Simulation summary

GGA-PBEsol run on trigonal Ca3Cu2Hg2P4 (P-3m1) finished: lowest zone-center optical phonon frequency (negative if imaginary) = 34.66 cm^-1
GGA-PBEsol run on orthorhombic NdGeSi (Cmcm) finished: heat of formation = -0.53 eV/atom